* dimerized (100) face of Si0.5Ge0.5, each dimer carrying OH on its silicon atom and H on its germanium atom, with the OH groups zigzagging from side to side along the row, Si atom (in Cl5Si2; bonded to 2 Cl and Si, and to O of the surface) of the adsorbed product of the step O-H* + Si2Cl6 → O-Si(SiCl3)Cl2* + HCl (SiCl3 = trichlorosilyl), at a coverage of 0.82/nm²: r²SCAN on r²SCAN+rVV10 geometries (remark: one random arrangement of the alloy; the product may have lower forms) ground-state QTAIM charge of Si 2.29 e, atoms-in-molecules (AIM) charge on Si with the core vacancy present and its charge counted 1.65 e, increase in the adsorbate's Bader electron population with the core hole (an overestimate of the charge transfer) 0.28
* bare (010) face of beta-Ga2O3, Si atom (in C4H12NSi; bonded to N and 2 C, and to O of the surface) of reacted SiMe2(NMe2)2 (split into C4H12NSi (on Ga and O) and C2H6N (on Ga)), at a coverage of 0.73/nm²: r²SCAN on r²SCAN+rVV10 geometries (remark: the surface is metastable, as it has a lower form; other products may be lower) ground-state QTAIM charge of Si 2.94 e, atoms-in-molecules (AIM) charge on Si with the core vacancy present and its charge counted 2.41 e, increase in the adsorbate's Bader electron population with the core hole (an overestimate of the charge transfer) 0.31
* bare β-Si3N4(0001), surface Si atom (bonded to 3 N, and to N of the adsorbate; 0.2 Å below the adsorbate-free surface's top heavy atom; one of 2 alike) beside reacted SiMe2(NMe2)2 (split into C6H17N2Si (on N and Si) and H (on N)), coverage 0.67 per nm²: r²SCAN on r²SCAN+rVV10 geometries (remark: the surface is metastable, as it has a lower form; other products may be lower) ground-state QTAIM charge of Si 3.05 e, atoms-in-molecules (AIM) charge on Si with the core vacancy present and its charge counted 2.92 e, range (max − min) of Si 2p3/2 shifts over like atoms in the initial-state approximation 0.12 eV
* bare CoSi2(111), ending in a Si-Co-Si trilayer, surface Si atom (bonded to 3 Co and 2 Si, and to F of the adsorbate; 0.3 Å below the adsorbate-free surface's top heavy atom; one of 2 alike) beside intact adsorbed MoF6, coverage 0.91 per nm²: r²SCAN on r²SCAN+rVV10 geometries (remark: partly dissociated, with a bond stretched by over 18%; at best metastable, as a reacted form is lower) ground-state QTAIM charge of Si 0.97 e, atoms-in-molecules (AIM) charge on Si with the core vacancy present and its charge counted 0.20 e
* ZrO2(001) (monoclinic, hydroxylated, bridging OH at 7.5 nm⁻²), Si atom (in C3H9Si; bonded to 3 C, and to O of the surface) of the adsorbed product of the step O-H* + SiMe3(NMe2) → O-SiMe3* + HNMe2, at a coverage of 0.93/nm²: r²SCAN on r²SCAN+rVV10 geometries (remark: the product may have lower forms) ground-state QTAIM charge of Si 2.91 e, atoms-in-molecules (AIM) charge on Si with the core vacancy present and its charge counted 2.27 e, increase in the adsorbate's Bader electron population with the core hole (an overestimate of the charge transfer) 0.24